Simulation summary

| formula | case | theory | remark | initial-state O 1s binding-energy shift (relative to its element's mean in the defect-free film) [eV] | initial-state O 1s binding-energy shift (relative to the same atom without the defect) [eV] |
|---|---|---|---|---|---|
| amorphous InGaZnO4 | O atom (bonded to 2 In and 1 Ga; 2.33 Å from the defect) at an O vacancy holding two H (charge +2; as one H on metal and a hydroxyl; the missing O was bonded to 3 In and 1 Zn; nearest metals In at 1.8 Å, Zn at 2.0 Å, In at 2.4 Å, In at 2.6 Å and Ga at 3.5 Å) | DFT (r2SCAN) | not checked against measurements; a learned potential made the glass; includes a lasting rearrangement of the glass; without the cell's charged background, about 0.2 eV higher per unit of positive charge; with the core hole its sign may differ | -0.01 | 0.36 |